Formula & Symmetry & Case & Theory & Remark & Result \\
\hline
LaRh2Cu4 & I4/mmm & neutral La-on-Rh antisite, 28-atom cell, from the pure elements & DFT-r2SCAN & - & E$_{form}$ 0.9 eV \\
Sc8Si4Te3Se & R-3m & - & DFT-r2SCAN & - & cell volume per atom 23 A^3/atom \\
TiPtNiZn & I$\bar{4}$m2, tetragonal & (100) surface plane, 7.6 Å thick & r²SCAN+rVV10 & - & DOS within ~0.2 eV of E$_F$ 0.718 states/eV per atom \\
PdNi$_3$ & P4/mmm, tetragonal & (110) surface plane, 5.5 Å thick & MEAM (force field) & - & surface formation energy 1.8 J m-2 \\
PbCdSnTe$_3$ & Imm2, orthorhombic & - & BEEF-vdW & - & DOS within ~0.2 eV of E$_F$ 0.167 states/eV per atom \\
Pb$_6$S$_5$Te & P$\bar{3}$m1, trigonal & Bi on the S site (site 2 of 3), sublattice concentration 1/15 & DFT-r2SCAN & - & lattice parameter along the a axis 4.308 angstrom; c-axis lattice parameter 21.21 angstrom; average bond length at the dopant site (6 nearest neighbors) 3.162 angstrom; change in cell volume per atom 1.741 % \\
ordered W$_{1.5}$Mo$_{0.5}$Cr & P4/mmm, tetragonal & (110) surface plane, 4.3 Å thick & DFT (LDA) & - & work function φ 4.9 eV \\
Mg$_3$Y$_3$IrCuZn & P3, trigonal & neutral Ir-on-Mg antisite, 27-atom supercell, referenced to the pure elements & MS-B86bl & doubtful: it includes the strain energy of another functional's geometry & E$_{form}$ -0.2 eV \\
Sc$_5$RhPd$_4$ & P4/mmm, tetragonal & neutral Pd vacancy (8-fold site), calculated in a cell of 40 atoms & r²SCAN+SOC & - & DOS within ~0.4 eV of E$_F$ 0.651 states/eV per atom \\
Rb2RuI6 & Fm-3m & (111) surface, 6.4 Å film & PBEsol+DMFT & - & largest long-lived d-shell local moment in the paramagnetic state 1.839 μ_B; maximum equal-time d-shell moment 2.198 μ_B \\
SrAu$_2$Ga$_2$ & Cmme, orthorhombic & - & DFT-r2SCAN & - & DOS within ~0.4 eV of E$_F$ 0.413 states/eV per atom \\
ZrRhCuIn & - & (110) surface slab, about 9 Å thick, with cobalt in place of the outermost copper & DFT-PBEsol & - & work function φ 4.1 eV \\
Ca2Pt6Pd2P & Cm & - & HSE12s & - & DOS within ~0.4 eV of E$_F$ 0.362 states/eV per atom \\
HfSSe & - & neutral Hf vacancy (next to 2 S and 4 Se) in a sheet, 36-atom supercell, referenced to the pure elements & DFT (LDA) & doubtful: it includes the strain energy of another functional's geometry & E$_{form}$ 6.9 eV \\
Sc$_6$IrAs$_2$ & P$\bar{6}$2m, hexagonal & (10$\bar{1}$0) surface plane, 6.3 Å thick & DFT-PBEsol & - & work function φ 3.2 eV \\
Sc$_2$Ga$_2$GeO$_8$ & C2/m, monoclinic & neutral Sc self-interstitial, 26-atom supercell, referenced to the pure elements & DFT-HSE06 & doubtful: it includes the strain energy of another functional's geometry & E$_{form}$ -1.0 eV \\